Simulation summary

formula; space group; case; method; remark; surface energy [J/m2]
PbZnS2; R3m; (11-20) surface, 3.9 Å film; PET-MAD-S 1.6 (machine-learned potential); -; 0.29
trigonal Nb2CN; P3m1; (11-20) face, 8.1 Å slab; GGA-PBE; doubtful: it includes the strain energy of another functional's geometry; 1.46
ScAlO3; R3c; (11-20) surface, 10.1 Å film; MACE-MPA-0 (machine-learned potential); -; 1.42
cubic NiO; -; (001) face, 8.4 Å slab; GGA-PBE; "not the ground state; doubtful"; 0.61